First-principles data

| Formula | Case | Functional | Remark | Deformation energy of the surface [eV] | Deformation energy of the adsorbate [eV] | Interaction energy of the deformed adsorbate and surface [eV] | Nonlocal dispersion term of the adsorption energy [eV] | Zero-point energy change on adsorption [eV] | Highest harmonic wavenumber of the adsorbate [cm-1] |
|---|---|---|---|---|---|---|---|---|---|
| TaCl$_{5}$ on the bare TiN(100) surface | undissociated, 0.86 molecules/nm² | r2SCAN+rVV10 | - | 1.01 | 2.17 | -7.81 | -0.77 | 0.03 | 347 |
| O$_{2}$ on amorphous SiO$_{2}$ (4.1 F per nm²) | undissociated, 0.69 molecules/nm² | r2SCAN+rVV10 | one small patch, and a learned potential made the glass; the surface is metastable, as it has a lower form | 0.00 | 0.00 | -0.21 | -0.15 | 0.02 | 1619 |